First-principles data

[GGA-PBEsol] tetragonal Cd2N2Zn (I4/mmm, no. 139), under uniaxial strain of +1.5% in the [110] direction, other dimensions fixed: average distance from each atom to its closest neighbor = 2.065 Å, minimum distance from Zn to its nearest neighbors = 1.841 Å, longest Zn–X distance (X = first-shell neighbor) = 1.841 Å
[GGA-PBE] MgSe3Si, isolated sheet: average distance from each atom to its closest neighbor = 2.541 Å, height difference Δz between the highest and lowest atoms = 6.457 Å, unit cell dimension a = 3.641 Å, average distance from the Se site to its first coordination shell = 2.660 Å
[GGA-PBEsol] Te2W, isolated sheet, -0.8% in-plane uniaxial strain perpendicular to the shortest lattice vector: average distance from each atom to its closest neighbor = 2.703 Å, height difference Δz between the highest and lowest atoms = 3.632 Å, minimum distance from W to its nearest neighbors = 2.703 Å, longest W–X distance (X = first-shell neighbor) = 2.708 Å, resulting in-plane strain in the transverse direction = 0.126 %
[GGA-PBE] orthorhombic O5Sr2W (Pnma, no. 62), under biaxial strain of +3% in the (001) plane, other dimensions fixed: average distance from each atom to its closest neighbor = 2.074 Å, minimum distance from O to its nearest neighbors = 1.850 Å, longest O–X distance (X = first-shell neighbor) = 2.129 Å
[GGA-PBEsol] hexagonal BrMg2MoN2 (P-6m2, no. 187), lattice parameters set to Mg2MoN2Cl values: average distance from each atom to its closest neighbor = 2.160 Å, average nearest-neighbor distance at the 2-coordinate Br site = 2.432 Å
[GGA-PBEsol] CuPt-ordered Ga2AsSb (R3m), on the lattice of Al2AsSb: average distance from each atom to its closest neighbor = 2.514 Å, average nearest-neighbor distance at the 4-coordinate Ga site = 2.564 Å
[GGA-PBE] cubic CuZr (Pm-3m, no. 221), under biaxial strain of +3% in the (111) plane, other dimensions fixed: average distance from each atom to its closest neighbor = 2.832 Å, minimum distance from Zr to its nearest neighbors = 2.832 Å, longest Zr–X distance (X = first-shell neighbor) = 2.908 Å
[GGA-PBEsol] trigonal Cu4GaO8Sc3 (P-3m1, no. 164), lattice parameters set to Cu4In3GaO8 values: average distance from each atom to its closest neighbor = 1.921 Å, average nearest-neighbor distance at the 6-coordinate Sc site = 2.129 Å